ordered Hf$_{0.5}$Zr$_{0.5}$O$_2$ (Cmmm, orthorhombic), -2% biaxial strain in the (001) plane by PBE -> computed band-gap energy 3.84 eV
SrNi$_2$Ag$_3$ (P6/mmm, hexagonal), -0.5% biaxial strain in the (0001) plane by LDA (remark: doubtful) -> near-Fermi-level density of states (DOS, window half-width ≈ 0.2 eV) 0.547 states/eV per atom
Cr$_3$CuN (Pm-3m, cubic) by PBE (remark: doubtful: a missing or small moment may come from starting with too little spin, or none) -> near-Fermi-level density of states (DOS, window half-width ≈ 0.4 eV) 1.236 states/eV per atom
TiMoN$_2$O$_2$ (C2/m, monoclinic), +0.5% biaxial strain in the (010) plane by PBEsol -> longest center-to-vertex distance in the O coordination polyhedron 1.933 angstrom, strain perpendicular to the (010) plane -0.319 %
MgZnAsCl, 2D sheet, -0.5% biaxial strain in its plane by PBEsol+D3(BJ) (remark: doubtful) -> ionization energy 5.03 eV
Mg$_2$ZrTiO$_6$ (P4/mmm, tetragonal) by SevenNet-l3i5 (machine-learned potential) (remark: without LO-TO splitting) -> highest optical phonon frequency at Γ 886 cm^-1
W2SeTe3 (P-3m1), at 4 GPa by r²SCAN+D3(BJ) -> volume per atom 22.4 Å³ per atom
Cs4SnPb3Br12 (Im-3m) by r2SCAN -> ΔE$_f$ -1.56 eV atom⁻¹